DFT results

crystal, system, theory, remark, result
"GaN(10-10):NH2,H (one NH2 per top Ga, one H per top N) with 1.0 NH2 nm⁻² → F", "reaction NH2(surface) + 1/2 F2(g) → F(surface) + 1/2 N2(g) + H2(g), 0.99 nm² supercell", RPBE//r2SCAN+rVV10, not checked against measurements, ΔEr averaged over coverage from 0 to this value -2.99 eV
clean ZrN(100) surface after uptake of 7.2 I atoms/nm², "reaction I(g) → I(surface), 0.84 nm² supercell", rev-vdW-DF2//r2SCAN+rVV10, not checked against measurements, ΔEr averaged over coverage from 0 to this value -2.92 eV
"Ge(111):H, one H on each top Ge atom, after substituting Cl for 0.8 H per nm²", "reaction H(surface) + 1/2 Cl2(g) → Cl(surface) + 1/2 H2(g), 1.25 nm² supercell", r2SCAN+rVV10, this method missed its lab check on metals, ΔEr averaged over coverage from 0 to this value -1.71 eV
"HCl-dosed hydroxylated m-ZrO2(-111), 4.5 bridging OH/nm² before dosing and 3.0 HCl/nm² adsorbed", "reaction HCl(g) → HCl(surface, split or whole), 1.33 nm² supercell", r2SCAN+rVV10, "not checked against measurements; a rebuilt layer, which a real surface needn't reach", "ΔEr averaged over coverage from 0 to this value -1.78 eV; avg. reaction energy, initial coverage 1.5 nm⁻², final coverage as stated -1.73 eV"
"initially bare InP(110), after adsorbing 5.4 I per nm²", "reaction 1/2 I2(g) → I(surface), 1.47 nm² cell", rev-vdW-DF2//r2SCAN+rVV10, "r2SCAN+rVV10 missed its lab check on metals; a rebuilt layer, which a real surface needn't reach", "ΔEr averaged over coverage from 0 to this value -1.27 eV; avg. reaction energy, initial coverage 4.1 nm⁻², final coverage as stated -1.05 eV"
initially unpassivated 4H-SiC(11-20) with 14.9 nm⁻² adsorbed O, "reaction 1/2 O2(g) → O(surface), 1.07 nm² supercell", rev-vdW-DF2//r2SCAN+rVV10, "r2SCAN+rVV10 missed its lab check on metals; a lower structure may exist; a rebuilt layer, which a real surface needn't reach", "ΔEr averaged over coverage from 0 to this value -3.85 eV; avg. reaction energy, initial coverage 7.5 nm⁻², final coverage as stated -3.41 eV"
"Si(111)(2×2) + 10.4 Cl/nm², adsorbed on the bare adatom–rest-atom surface", "reaction 1/2 Cl2(g) → Cl(surface), 1.53 nm² supercell", rev-vdW-DF2//r2SCAN+rVV10, "r2SCAN+rVV10 missed its lab check on metals; a rebuilt layer, which a real surface needn't reach", "ΔEr averaged over coverage from 0 to this value -2.31 eV; avg. reaction energy, initial coverage 7.8 nm⁻², final coverage as stated -1.74 eV"
clean GaAs(110) surface after uptake of 1.5 H atoms/nm², "reaction H(g) → H(surface), 1.35 nm² supercell", RPBE//r2SCAN+rVV10, r2SCAN+rVV10 missed its lab check on metals, ΔEr averaged over coverage from 0 to this value -2.20 eV